compound & case & method & remark & atomic spin population (Voronoi partitioning) [electrons] \\
\hline
monoclinic HfO2 & vanadium substituting for hafnium, charge +2, spin 1/2, about C1 symmetry, nucleus: V with 6 O at 1.73 to 2.25 Å, part of the defect, 2.85 Å from the atom with the most spin & r2SCAN on HSE06 geometries & a lower, rearranged state exists & -0.015 \\